compound  case  theory  Σq_IAO(outer H2O) [e]
[Bi(C6H5O2)(H2O)7]²⁺ complex in water  dodecahedral, singlet, ligand bound by 1 phenolic O, protonated at phenolic O; ligand, in any protonation state: catecholate  ωB97M-V/SMD//B3LYP-D4 with 12 explicit outer waters  0.54
aqueous [Hf(C5H7O2)2(OH)2(H2O)]  pentagonal bipyramidal, singlet, ligand bound by 4 carbonyl O; ligand, in any protonation state: acetylacetonate  ωB97M-V/SMD//B3LYP-D4 with 12 explicit outer waters  -0.19
aqueous [Rh(NH3)3(H2O)3]³⁺ ion  octahedral, singlet  ωB97M-V/SMD//B3LYP-D4 with 12 explicit outer waters  0.60
[TiCl2(OH)3(H2O)]2− in water  octahedral, doublet  ωB97M-V/SMD//B3LYP-D4 with 12 explicit outer waters  -0.60
aqueous [Ge(C2H4NO2)2(OH)3]⁻  octahedral, singlet, ligand bound by 2 amine N and 1 carboxyl O; ligand, in any protonation state: glycinate  ωB97M-V/SMD//B3LYP-D4 with 12 explicit outer waters  -0.54
[Pb(HPO4)(H2O)5]⁰(aq)  pentagonal pyramidal, singlet, ligand bound by 1 phosphoryl O, protonated at phosphoryl O; ligand, in any protonation state: phosphate  ωB97M-V/SMD//B3LYP-D4 with 12 explicit outer waters  -0.13
Cr(H3SiO4)(OH)(H2O)4⁺ (aq)  octahedral, quartet, ligand bound by 1 O, protonated at O ×3; ligand, in any protonation state: silicate  ωB97M-V/SMD//B3LYP-D4 with 12 explicit outer waters  0.48
Fe(CN)2(H2O)4⁺ (aq)  octahedral, doublet, ligand bound by 2 C; ligand, in any protonation state: cyanide  ωB97M-V/SMD//B3LYP-D4 with 12 explicit outer waters  0.61
[Al(C10H13N2O8)(H2O)]⁰(aq)  octahedral, singlet, ligand bound by 2 amine N and 3 carboxyl O, protonated at carboxyl O; ligand, in any protonation state: ethylenediaminetetraacetate  ωB97M-V/SMD//B3LYP-D4 with 12 explicit outer waters  -0.08
[GeCl2(OH)]⁻(aq)  trigonal pyramidal, singlet  ωB97M-V/SMD//B3LYP-D4 with 12 explicit outer waters  -0.15
[Ag(C5H7O2)(OH)]⁻(aq)  linear, singlet, ligand bound by 1 C; ligand, in any protonation state: acetylacetonate  ωB97M-V/SMD//B3LYP-D4 with 12 explicit outer waters  -0.38
aqueous [Au(C2H3N3)2(H2O)2]³⁺ ion  square planar, singlet, ligand bound by 2 ring N, protonated at ring N ×2; ligand, in any protonation state: 1,2,4-triazole  ωB97M-V/SMD//B3LYP-D4 with 12 explicit outer waters  0.65